First-principles data

* Pt2Cu3 [C2/m]: r²SCAN mean Bader charge (Pt) -0.47 e, mean Bader charge (Cu) 0.31 e
* CsKFeCl4 [P21]: r2SCAN+U+rVV10 mean Bader charge (Cs) 0.88 e, mean Bader charge (K) 0.86 e, mean Bader charge (Fe) 1.28 e, mean Bader charge (Cl) -0.76 e
* NaIrH2Cl8 [C2/m]: r2SCAN+rVV10 mean Bader charge (Na) 0.88 e, mean Bader charge (Ir) 1.39 e, mean Bader charge (H) 0.36 e, mean Bader charge (Cl) -0.37 e
* Ba₃Pt₂Ga₄ [C2/m]: r²SCAN mean Bader charge (Ba) 1.20 e, mean Bader charge (Pt) -1.40 e, mean Bader charge (Ga) -0.20 e